BO3PSr3 (space group No. 194) was studied in r2SCAN, averaged at 300 K, where its avg. mh* equals 1.16 m_0.
Within r2SCAN, averaged at 300 K, ClSeSnTl (space group No. 59) is found to have an avg. mh* of 0.22 m_0.
BrISi2 (space group No. 156) was studied in r2SCAN+rVV10, averaged at 300 K, where its avg. mh* equals 1.04 m_0.
Within a calculation of effective masses (r2SCAN on HSE06's structure, without spin-orbit coupling), CdO6SiTe (space group No. 149) is found to have an avg. mh* of 3.26 m_0, an electron effective mass for density of states calculations of 0.34 m_0, a smallest principal value of the conduction-band effective mass tensor of 0.32 m_0, an electron effective mass in the heaviest direction of 0.41 m_0, a CB to CB+1 separation ΔE at the CBM k-point of 3.60 eV and a valence-band DOS effective mass of 6.16 m_0.
N2NaPa (space group No. 166) was studied in r2SCAN+rVV10, averaged at 300 K, where its avg. mh* equals 0.99 m_0.
Within r2SCAN+rVV10, averaged at 300 K, As3GaSiZn (space group No. 8) is found to have an avg. mh* of 0.27 m_0.
magnesium orthotellurate (space group No. 148) was studied in r2SCAN, averaged at 300 K, where its avg. mh* equals 6.53 m_0.
As4Ba3Sb2Th3 (space group No. 164) was studied in r2SCAN+rVV10, averaged at 300 K, where its avg. mh* equals 0.75 m_0.